Computed values

Compound  Symmetry  Theory  Result
2H-SiC  -  G₀W₀@r2SCAN  computed least direct gap by G0W0 with spin-orbit coupling 5.40 eV; computed excess of the least direct gap over the band gap by G0W0 with spin-orbit coupling 1.89 eV
chalcopyrite BeSiP$_{2}$  -  G₀W₀@r2SCAN  computed least direct gap by G0W0 with spin-orbit coupling 2.12 eV; computed excess of the least direct gap over the band gap by G0W0 with spin-orbit coupling 0.00 eV
AlGa$_{2}$InO$_{6}$  Pna2$_{1}$  G₀W₀@r2SCAN (with r2SCAN's spin-orbit coupling added)  computed least direct gap by G0W0 with spin-orbit coupling 5.03 eV; computed excess of the least direct gap over the band gap by G0W0 with spin-orbit coupling 0.05 eV
LiGeO$_{2}$F  C2/m  G₀W₀@r2SCAN (with r2SCAN's spin-orbit coupling added)  computed least direct gap by G0W0 with spin-orbit coupling 5.53 eV; computed excess of the least direct gap over the band gap by G0W0 with spin-orbit coupling 0.00 eV
Al$_{6}$BeAs$_{4}$Se$_{4}$  F$\bar{4}$3m  G₀W₀@r2SCAN (with r2SCAN's spin-orbit coupling added)  computed least direct gap by G0W0 with spin-orbit coupling 2.79 eV; computed excess of the least direct gap over the band gap by G0W0 with spin-orbit coupling 0.00 eV
Cs4ZnSe3  P213  G₀W₀@r2SCAN (with r2SCAN's spin-orbit coupling added)  computed least direct gap by G0W0 with spin-orbit coupling 4.01 eV; computed excess of the least direct gap over the band gap by G0W0 with spin-orbit coupling 0.05 eV
AcLi$_{6}$Sb$_{3}$  R$\bar{3}$m  G₀W₀@r2SCAN (with r2SCAN's spin-orbit coupling added)  computed least direct gap by G0W0 with spin-orbit coupling 1.26 eV; computed excess of the least direct gap over the band gap by G0W0 with spin-orbit coupling 0.50 eV
MgTlLiNaSbSe$_{4}$  R3m  G₀W₀@r2SCAN (with r2SCAN's spin-orbit coupling added)  computed least direct gap by G0W0 with spin-orbit coupling 1.19 eV; computed excess of the least direct gap over the band gap by G0W0 with spin-orbit coupling 0.03 eV
chalcopyrite SnBeAs$_{2}$  I$\bar{4}$2d  G₀W₀@r2SCAN (with r2SCAN's spin-orbit coupling added)  computed least direct gap by G0W0 with spin-orbit coupling 1.63 eV; computed excess of the least direct gap over the band gap by G0W0 with spin-orbit coupling 0.21 eV
HgZnSe2  I-42d  G₀W₀@r2SCAN (with r2SCAN's spin-orbit coupling added)  computed least direct gap by G0W0 with spin-orbit coupling 0.91 eV; computed excess of the least direct gap over the band gap by G0W0 with spin-orbit coupling 0.00 eV
SrLaO$_{2}$HSe  R$\bar{3}$m  G₀W₀@r2SCAN (with r2SCAN's spin-orbit coupling added)  computed least direct gap by G0W0 with spin-orbit coupling 3.77 eV; computed excess of the least direct gap over the band gap by G0W0 with spin-orbit coupling 0.00 eV
Bi$_{3}$SbTe$_{6}$  P2$_{1}$/m  G₀W₀@r2SCAN (with r2SCAN's spin-orbit coupling added)  computed least direct gap by G0W0 with spin-orbit coupling 0.64 eV; computed excess of the least direct gap over the band gap by G0W0 with spin-orbit coupling 0.03 eV
NbLiF$_{6}$  P$\bar{3}$1c  G₀W₀@r2SCAN (with r2SCAN's spin-orbit coupling added)  computed least direct gap by G0W0 with spin-orbit coupling 9.99 eV; computed excess of the least direct gap over the band gap by G0W0 with spin-orbit coupling 0.04 eV
Sc4O4(OH)2Se  R-3m  G₀W₀@r2SCAN (with r2SCAN's spin-orbit coupling added)  computed least direct gap by G0W0 with spin-orbit coupling 3.38 eV; computed excess of the least direct gap over the band gap by G0W0 with spin-orbit coupling 0.56 eV
Sr2MgCdAs2Te  R3m  G₀W₀@r2SCAN (with r2SCAN's spin-orbit coupling added)  computed least direct gap by G0W0 with spin-orbit coupling 1.65 eV; computed excess of the least direct gap over the band gap by G0W0 with spin-orbit coupling 0.00 eV
SrNa$_{2}$GeS$_{4}$  I$\bar{4}$2m  G₀W₀@r2SCAN (with r2SCAN's spin-orbit coupling added)  computed least direct gap by G0W0 with spin-orbit coupling 4.60 eV; computed excess of the least direct gap over the band gap by G0W0 with spin-orbit coupling 0.00 eV
Al$_{6}$Ga$_{5}$Mg$_{2}$Li$_{11}$O$_{24}$  C2/m  G₀W₀@r2SCAN (with r2SCAN's spin-orbit coupling added)  computed least direct gap by G0W0 with spin-orbit coupling 8.07 eV
Ga$_{6}$SbIO$_{14}$F$_{2}$  C2/m  G₀W₀@r2SCAN (with r2SCAN's spin-orbit coupling added)  computed least direct gap by G0W0 with spin-orbit coupling 2.69 eV; computed excess of the least direct gap over the band gap by G0W0 with spin-orbit coupling 0.00 eV
CsRb3InHf2ZrSbO12  P1  G₀W₀@r2SCAN (with r2SCAN's spin-orbit coupling added)  computed least direct gap by G0W0 with spin-orbit coupling 4.84 eV; computed excess of the least direct gap over the band gap by G0W0 with spin-orbit coupling 0.02 eV
LiAl7As6S2  P-4m2  G₀W₀@r2SCAN (with r2SCAN's spin-orbit coupling added)  computed least direct gap by G0W0 with spin-orbit coupling 2.65 eV; computed excess of the least direct gap over the band gap by G0W0 with spin-orbit coupling 0.00 eV
Ba2HgTe2  P4/nmm  G₀W₀@r2SCAN (with r2SCAN's spin-orbit coupling added)  computed least direct gap by G0W0 with spin-orbit coupling 2.27 eV; computed excess of the least direct gap over the band gap by G0W0 with spin-orbit coupling 0.50 eV
orthorhombic PbO  -  G₀W₀@r2SCAN (with r2SCAN's spin-orbit coupling added)  computed least direct gap by G0W0 with spin-orbit coupling 3.42 eV; computed excess of the least direct gap over the band gap by G0W0 with spin-orbit coupling 0.33 eV
La$_{2}$KRbS$_{4}$  Pnma  G₀W₀@r2SCAN (with r2SCAN's spin-orbit coupling added)  computed least direct gap by G0W0 with spin-orbit coupling 4.12 eV; computed excess of the least direct gap over the band gap by G0W0 with spin-orbit coupling 0.01 eV
Ac4CdP4Te  P3m1  G₀W₀@r2SCAN (with r2SCAN's spin-orbit coupling added)  computed least direct gap by G0W0 with spin-orbit coupling 1.08 eV; computed excess of the least direct gap over the band gap by G0W0 with spin-orbit coupling 0.31 eV
Al2Ge5O13  C2/c  G₀W₀@r2SCAN (with r2SCAN's spin-orbit coupling added)  computed least direct gap by G0W0 with spin-orbit coupling 5.75 eV; computed excess of the least direct gap over the band gap by G0W0 with spin-orbit coupling 0.00 eV
montroydite (HgO)  Pnma  G₀W₀@r2SCAN (with r2SCAN's spin-orbit coupling added)  computed least direct gap by G0W0 with spin-orbit coupling 2.87 eV; computed excess of the least direct gap over the band gap by G0W0 with spin-orbit coupling 0.44 eV
GaInO$_{3}$  Pnma  G₀W₀@r2SCAN (with r2SCAN's spin-orbit coupling added)  computed least direct gap by G0W0 with spin-orbit coupling 4.01 eV; computed excess of the least direct gap over the band gap by G0W0 with spin-orbit coupling 0.05 eV
1T-Sc$_{2}$CCl$_{2}$  -  G₀W₀@r2SCAN  computed least direct gap by G0W0 with spin-orbit coupling 2.28 eV; computed excess of the least direct gap over the band gap by G0W0 with spin-orbit coupling 0.27 eV
rock-salt SrO  -  G₀W₀@r2SCAN (with r2SCAN's spin-orbit coupling added)  computed least direct gap by G0W0 with spin-orbit coupling 5.71 eV; computed excess of the least direct gap over the band gap by G0W0 with spin-orbit coupling 0.11 eV
Sn$_{3}$As$_{2}$Te$_{2}$S$_{4}$  R$\bar{3}$m  G₀W₀@r2SCAN (with r2SCAN's spin-orbit coupling added)  computed least direct gap by G0W0 with spin-orbit coupling 0.21 eV; computed excess of the least direct gap over the band gap by G0W0 with spin-orbit coupling 0.04 eV
PbCaS$_{2}$  P4/mmm  G₀W₀@r2SCAN (with r2SCAN's spin-orbit coupling added)  computed least direct gap by G0W0 with spin-orbit coupling 0.58 eV; computed excess of the least direct gap over the band gap by G0W0 with spin-orbit coupling 0.00 eV
LiCsO  R$\bar{3}$m  G₀W₀@r2SCAN (with r2SCAN's spin-orbit coupling added)  computed least direct gap by G0W0 with spin-orbit coupling 3.44 eV; computed excess of the least direct gap over the band gap by G0W0 with spin-orbit coupling 0.06 eV